Computed values

Al(111)/w-Al0.67Sc0.33N(0001)/Al(111) capacitor in short circuit, 8 cation planes thick, ordered alloy with zigzag chains of the rarer cation, fcc Al strained to fit the film, abrupt single-domain model, polarized from bottom to top, with one N vacancy in the layer of cation plane 4 from the bottom, one per 55 Å², neutral cell, planes counted from the interface that the polarization points away from by r2SCAN+rVV10 (remark: not checked against measurements; an electrode reconstructed) → defect-induced Δ(E_band − E_F) in cation plane 1 -0.17 eV, defect-induced Δ(E_band − E_F) in cation plane 2 -0.35 eV, defect-induced Δ(E_band − E_F) in cation plane 3 -0.57 eV, defect-induced Δ(E_band − E_F) in cation plane 4 -0.84 eV, defect-induced Δ(E_band − E_F) in cation plane 5 -0.51 eV, defect-induced Δ(E_band − E_F) in cation plane 6 -0.34 eV